Computed values

[r2SCAN+rVV10] Cr2Ti2HfN5 [R3m, rhombohedral], +2.4% biaxial strain in the (0001) plane: net magnetic moment = 0.53 μB per atom
[MS1] In2BeSiN4 [I-42m, tetragonal]: hole mass (harmonic mean over directions) = 0.417 m_e
[HSE06] In2Zn5S8 [I-4m2, tetragonal], -0.8% uniaxial strain along [110]: mean electron effective mass = 0.20 electron masses
[HSE06+D3(BJ)] downeyite (selenium dioxide): computed band gap = 5.00 eV
[Stillinger-Weber (force field)] ZnCd3S3Te [P3m1, trigonal], at 4 GPa: volume = 24.1 Å³ per atom
[SCAN] Fe4RuTi5 [P4/mmm, tetragonal], +2.4% uniaxial strain along [110], other dimensions held: density of states within about 0.2 eV of the Fermi level = 0.192 states/eV per atom
[HSE06+D3(BJ)] C4H10O [P1, triclinic] (remark: without LO-TO splitting): highest zone-center phonon frequency = 3558 cm⁻¹
[r2SCAN] palmierite-type strontium orthovanadate, +1.5% uniaxial strain along [1-100], other dimensions held (remark: doubtful): hole mass (harmonic mean over directions) = 2.158 m_e
[r2SCAN+D3(BJ)] W3Se4Te2 [P3m1, trigonal], at 3 GPa: lattice constant a = 3.336 Å, lattice constant c = 20.04 Å, density = 9.656 g/cm³, mean distance to the nearest neighbour = 2.584 Å, mean distance from the W site to its 6 nearest neighbours = 2.584 Å
[MACE-MPA-0 (machine-learned potential)] PdCo2Fe2Ni2 [Cm, monoclinic], R3m order with 25% unlike pairs: energy relative to the Pm order with 46% unlike pairs = 8.526 meV/atom
[PET-OMAD-S (machine-learned potential)] PtPdTi10 [C2/m, monoclinic]: bulk modulus = 118 GPa
[AM05] CuAu2Sb4 [R-3m, rhombohedral]: density of states within about 0.2 eV of the Fermi level = 0.428 states/eV per atom
[PBEsol] Ti2HfBa3O9 [Amm2, orthorhombic], -0.75% biaxial strain in the (010) plane: hole mass (harmonic mean over directions) = 1.284 m_e, energy relative to the unstrained cell = 1.744 meV/atom, mean in-plane stress, positive in tension = -2.542 GPa
[BLYP+D3] SnMgNa2S4 [I-42m, tetragonal]: lowest optical phonon at the zone centre (negative if imaginary) = 19.98 cm⁻¹
[r2SCAN] Al4Ga2P3As3 [Pm, monoclinic], -0.5% biaxial strain in the (001) plane: hole mass (harmonic mean over directions) = 0.266 m_e, energy relative to the unstrained cell = 0.622 meV/atom, mean in-plane stress, positive in tension = -0.920 GPa
[v2-sregTM] Fe2La2O3S2 [I4/mmm, tetragonal], +2.4% uniaxial strain along [110]: net magnetic moment = 0.86 μB per atom